First-principles data

crystal; symmetry; functional; result
tetragonal Sr₂Pd₄CuGa₃; P4̄m2, tetragonal; r²SCAN; "mean Bader atomic volume of strontium 18.3 Å^3; mean Bader atomic volume of palladium 23.0 Å^3; mean Bader atomic volume of copper 16.0 Å^3; mean Bader atomic volume of gallium 17.0 Å^3"
monoclinic ordered Ba₀.₅Sr₀.₅As₂; Pm, monoclinic; r2SCAN+rVV10; "mean Bader atomic volume of barium 26.7 Å^3; mean Bader atomic volume of strontium 19.2 Å^3; mean Bader atomic volume of arsenic 29.1 Å^3"
tetragonal CaMg₄; I4/m, tetragonal; r²SCAN; "mean Bader atomic volume of calcium 17.1 Å^3; mean Bader atomic volume of magnesium 28.1 Å^3"
hexagonal LaPt₅; P6/mmm, hexagonal; r²SCAN; "mean Bader atomic volume of lanthanum 20.0 Å^3; mean Bader atomic volume of platinum 18.4 Å^3"
Ca3Au2Pb3; P-62m; r²SCAN; "mean Bader atomic volume of calcium 14.2 Å^3; mean Bader atomic volume of gold 31.5 Å^3; mean Bader atomic volume of lead 35.6 Å^3"
Co4B2S6O25; P-1; r2SCAN+U; "mean Bader atomic volume of cobalt 9.4 Å^3; mean Bader atomic volume of boron 1.1 Å^3; mean Bader atomic volume of sulfur 3.4 Å^3; mean Bader atomic volume of oxygen 14.4 Å^3"
trigonal CoPtSbO₆; P3̄1c, trigonal; r2SCAN+U; "mean Bader atomic volume of cobalt 9.2 Å^3; mean Bader atomic volume of platinum 12.0 Å^3; mean Bader atomic volume of antimony 9.1 Å^3; mean Bader atomic volume of oxygen 11.7 Å^3"
orthorhombic AcRh₂Si; Cmcm, orthorhombic; r²SCAN; "mean Bader atomic volume of actinium 23.1 Å^3; mean Bader atomic volume of rhodium 21.4 Å^3; mean Bader atomic volume of silicon 13.2 Å^3"